With GGA-PBEsol, we obtain for a (001) slab of YS2 (P2_1/c, No. 14) (7.7 Å slab) a calculated smallest direct gap of 1.955 eV.
With HSE, we obtain for SrSn2Te3 (C2/m, No. 12) a calculated smallest direct gap of 1.113 eV.
Calculations on InSbO3 (R-3, No. 148) with rev-vdW-DF2 yield a calculated smallest direct gap of 2.992 eV.
With HSE, we obtain for a (10-11) slab of BaBi2O6 (P-31m, No. 162) (7.4 Å slab) a calculated smallest direct gap of 2.874 eV. In the lab, bulk BaBi2O6 (P-31m) shows an optical gap of 2.6 eV (diffuse reflectance).
With HSE, we obtain for a (100) slab of ZnAlNO (Pca2_1, No. 29) (5.5 Å slab) a calculated smallest direct gap of 3.323 eV.
Calculations on the (11-20) surface of Cs4HgP2 (R-3m) (12.2 Å film) with HSE yield a calculated smallest direct gap of 1.001 eV.
Calculations on a (100) film of Ca4GeS5 (around 9 Å in thickness, indices relative to the ordered structure's axes, outermost Ca exchanged for Pb) with HSEsol yield a calculated smallest direct gap of 2.326 eV.
With r²SCAN, we obtain for the (110) surface of Mg2SeTe (I-42d) (4.4 Å film) a calculated smallest direct gap of 3.628 eV.
With r²SCAN, we obtain for a (001) slab of Sn2Se3 (Pnma, No. 62) (21.4 Å slab) a calculated smallest direct gap of 0.674 eV.
With HSE06+D3(BJ), we obtain for a sheet of SnAs (R3m, No. 160) (3-layer stack) a calculated smallest direct gap of 0.896 eV.
With r²SCAN, we obtain for the (100) surface of Cs2GeCl5Br (I4mm) (14.7 Å film) a calculated smallest direct gap of 2.276 eV.
With optB86b-vdW, we obtain for a (11-20) film of ZnAlPS (around 13 Å in thickness, indices relative to the ordered structure's axes, outermost P exchanged for As) a calculated smallest direct gap of 2.061 eV.
With GGA-PBEsol, we obtain for a (11-20) slab of Al4N2PAs (P3m1, No. 156) (3.5 Å slab) a calculated smallest direct gap of 2.533 eV.
Calculations on a (11-20) slab of ordered AlP0.75As0.25 (P3m1, No. 156) (7.8 Å slab) with HSE yield a calculated smallest direct gap of 2.565 eV.
Calculations on a (001) film of KHgSe (around 7 Å in thickness, indices relative to the ordered structure's axes, outermost K exchanged for Cs) with DFT-LDA yield a calculated smallest direct gap of 1.154 eV.
Calculations on a sheet of GeTe (P3m1) (3 layers) with MS0 yield a calculated smallest direct gap of 1.067 eV.
With r2SCAN+rVV10, we obtain for a (100) slab of PbZrO3 (P2_1/c, No. 14) (13.9 Å slab) a calculated smallest direct gap of 3.410 eV.
Calculations on TiSiC2 (P-4m2, No. 115) with HSE yield a calculated smallest direct gap of 1.054 eV.
With SOGGA, we obtain for the (100) surface of CsAlSe2 (C2/c) (10.6 Å film) a calculated smallest direct gap of 2.224 eV.
Calculations on the (100) surface of ScZrTaO6 (P42nm) (4.8 Å film) with GGA-PBEsol yield a calculated smallest direct gap of 4.030 eV.
With r²SCAN, we obtain for a (100) slab of ordered PbSe0.75Te0.25 (P2_1/m, No. 11) (10.1 Å slab) (remark: doubtful: the cells may differ in a second way, such as a distortion that only some of them made, so their differences needn't come from the stated change) a calculated smallest direct gap of 1.368 eV.
With GGA-PBEsol, we obtain for a (10-10) slab of Tl3OAt (P6_3/mmc, No. 194) (12.4 Å slab) a calculated smallest direct gap of 1.397 eV.
Calculations on a (001) slab of SrH4N2 (I4_1/amd, No. 141) (10.9 Å slab) with optPBE-vdW yield a calculated smallest direct gap of 1.890 eV.
Calculations on the (001) surface of BaAg2HfSe4 (I222) (12.8 Å film) with sX-LDA yield a calculated smallest direct gap of 1.896 eV.
Calculations on a (110) slab of ordered Cd0.5Zn0.5S (I-42d, No. 122) (4.0 Å slab) with HSE12s yield a calculated smallest direct gap of 3.523 eV.
With HSE, we obtain for a (10-10) slab of Cs3ClBr2 (P-3m1, No. 164) (8.7 Å slab) a calculated smallest direct gap of 4.130 eV.
Calculations on WSTe (Imm2, No. 44) with HSE06+D3(BJ) yield a calculated smallest direct gap of 1.572 eV and a hole mass (harmonic mean over directions) of 1.018 m_e.
With optPBE-vdW, we obtain for a (010) film of ordered Mg0.2Cd0.2Zn0.6Te (~9 Å thick, indexed on the ordered crystal's axes) a calculated smallest direct gap of 1.828 eV.
Calculations on BaScAuSe3 (P2_1/m, No. 11) with r2SCAN+SOC yield a calculated smallest direct gap of 0.529 eV.
Calculations on a sheet of SnAt2 (P6_3mc, No. 186) (3-layer stack) with N12-SX yield a calculated smallest direct gap of 1.832 eV and a hole mass (harmonic mean over directions) of 2.382 m_e.
Calculations on a (010) slab of MgLu2TiO6 (P2_1/c, No. 14) (8.3 Å slab) with HSE yield a calculated smallest direct gap of 4.644 eV.
With HSEsol, we obtain for a (010) slab of In2ZrTe3 (C2/m, No. 12) (6.4 Å slab) a calculated smallest direct gap of 0.744 eV.